First-principles data

CCSD(T)//ωB97X-D3(BJ) gives the gas-phase dissociative ionization e⁻ + AlH2(NMe2) → AlH2⁺ + NMe2 + 2 e⁻ (remark: not checked against measurements) a 0 K thermochemical threshold energy of 11.23 eV. ωB97M-V//ωB97X-D3(BJ) gives the gas-phase dissociative ionization e⁻ + RhCl(PF3) → RhCl + PF3⁺ + 2 e⁻ (remark: not checked against measurements; a ground state's spin is unsure) a 0 K thermochemical threshold energy of 13.04 eV. r2SCAN-D4//ωB97X-D3(BJ) predicts that the gas-phase dissociative ionization e⁻ + AlCl3(SMe2) → AlCl2(SMe2) + Cl⁺ + 2 e⁻ (remark: not checked against measurements) has a 0 K thermochemical threshold energy of 18.18 eV. B2GP-PLYP-D3(BJ)//ωB97X-D3(BJ) gives the gas-phase dissociative electron attachment e⁻ + TaF4(OSiMe3) → TaF3(OSiMe3) + F⁻ (remark: not checked against measurements) a 0 K thermochemical threshold energy of 2.82 eV. ωB97M-V//ωB97X-D3(BJ) predicts that the Cl-loss channel forming MoCl₂Br₂⁻ in DEA to gaseous MoCl₃Br₂ (remark: not checked against measurements) has a 0 K thermochemical threshold energy of -1.33 eV. PBE0-D3(BJ)//ωB97X-D3(BJ) predicts that the gas-phase dissociative ionization e⁻ + VCl3(NHMe) → VCl2(NHMe) + Cl⁺ + 2 e⁻ (remark: not checked against measurements) has a 0 K thermochemical threshold energy of 16.38 eV. B2GP-PLYP-D3(BJ)//ωB97X-D3(BJ) gives the gas-phase electron-impact dissociative ionization SiHF₃ + e⁻ → H⁺ + SiF₃ + 2e⁻ (remark: not checked against measurements) a 0 K thermochemical threshold energy of 17.75 eV. B2GP-PLYP-D3(BJ)//ωB97X-D3(BJ) predicts that the gas-phase dissociative electron attachment e⁻ + GeH(OMe)2 → Ge(OMe)2 + H⁻ (remark: not checked against measurements) has a 0 K thermochemical threshold energy of 0.51 eV. r2SCAN-D4//ωB97X-D3(BJ) predicts that the gas-phase dissociative electron attachment e⁻ + Y(tBu)Cl2 → YCl2⁻ + tBu (remark: not checked against measurements) has a 0 K thermochemical threshold energy of 1.13 eV. PBE0-D3(BJ)//ωB97X-D3(BJ) predicts that the gas-phase ion-pair formation e⁻ + InMe2(iPr) → InMe(iPr)⁺ + CH3⁻ + e⁻ (remark: not checked against measurements) has a 0 K thermochemical threshold energy of 8.29 eV. r2SCAN-D4//ωB97X-D3(BJ) predicts that the gas-phase dissociative ionization e⁻ + HfCl4(C2H4) → HfCl4⁺ + C2H4 + 2 e⁻ (remark: not checked against measurements) has a 0 K thermochemical threshold energy of 11.37 eV. CCSD(T)//ωB97X-D3(BJ) gives e + MoSCl₃ → Cl + MoSCl₂+ + 2e (dissociative ionization, gas phase) (remark: not checked against measurements; some of this molecule's thresholds have a large triples correction) a 0 K thermochemical threshold energy of 12.04 eV. CCSD(T)//ωB97X-D3(BJ) gives the gas-phase dissociative electron attachment e⁻ + CF3CH2CF3 → CF3CH2 + CF3⁻ (parent molecule: 1,1,1,3,3,3-hexafluoropropane) (remark: not checked against measurements) a 0 K thermochemical threshold energy of 2.45 eV. B2GP-PLYP-D3(BJ)//ωB97X-D3(BJ) gives the gas-phase dissociative ionization e⁻ + ZnCl(NEtMe) → ZnCl + NEtMe⁺ (rearranged) + 2 e⁻ (remark: not checked against measurements) a 0 K thermochemical threshold energy of 8.08 eV. ωB97M-V//ωB97X-D3(BJ) predicts that the gas-phase dissociative electron attachment e⁻ + CuCl(C2H4) → Cu(C2H4)⁻ (as loosely held pieces) + Cl (remark: not checked against measurements) has a 0 K thermochemical threshold energy of 4.16 eV. CCSD(T)//ωB97X-D3(BJ) gives the gas-phase dissociative electron attachment e⁻ + FeCl(CO) → FeCl⁻ + CO (remark: not checked against measurements) a 0 K thermochemical threshold energy of -0.08 eV. B2GP-PLYP-D3(BJ)//ωB97X-D3(BJ) gives the gas-phase ion-pair formation e⁻ + Co(SiCl3) → Co⁺ + SiCl3⁻ + e⁻ (remark: not checked against measurements) a 0 K thermochemical threshold energy of 7.27 eV. B2GP-PLYP-D3(BJ)//ωB97X-D3(BJ) gives e + CHF₂O → O + CHF₂+ + 2e (dissociative ionization, gas phase) (parent molecule: difluoromethoxy radical) (remark: not checked against measurements) a 0 K thermochemical threshold energy of 12.82 eV. B2GP-PLYP-D3(BJ)//ωB97X-D3(BJ) predicts that the gas-phase dissociative electron attachment e⁻ + Se(iPr)2 → Se(iPr)⁻ + iPr (remark: not checked against measurements) has a 0 K thermochemical threshold energy of 0.69 eV. B2GP-PLYP-D3(BJ)//ωB97X-D3(BJ) gives the gas-phase dissociative ionization e⁻ + SiMe2Br2 → SiMe2Br⁺ + Br + 2 e⁻ (remark: not checked against measurements) a 0 K thermochemical threshold energy of 10.75 eV. PBE0-D3(BJ)//ωB97X-D3(BJ) predicts that the gas-phase dissociative ionization e⁻ + SiF2(OMe) → SiF(OMe) + F⁺ + 2 e⁻ (remark: not checked against measurements) has a 0 K thermochemical threshold energy of 21.92 eV. PBE0-D3(BJ)//ωB97X-D3(BJ) predicts that the gas-phase dissociative electron attachment e⁻ + Cr(acac) → Cr⁻ + acac (acac: acetylacetonato) (remark: not checked against measurements) has a 0 K thermochemical threshold energy of 2.99 eV. B2GP-PLYP-D3(BJ)//ωB97X-D3(BJ) gives the polar dissociation of an isolated RuF₂(CO)₂ molecule to RuF(CO)₂⁺ and F⁻ by electron impact (remark: not checked against measurements; a ground state's spin is unsure) a 0 K thermochemical threshold energy of 9.19 eV. B2GP-PLYP-D3(BJ)//ωB97X-D3(BJ) predicts that the gas-phase dissociative ionization e⁻ + CuCl(thf) → CuCl⁺ + THF + 2 e⁻ (thf: tetrahydrofuran) (remark: not checked against measurements) has a 0 K thermochemical threshold energy of 11.67 eV.